Simulation summary

Q: What does DFT (r2SCAN) give for CoAgO2 (R-3m)?
A: The V/N is 10.9 Å3/atom.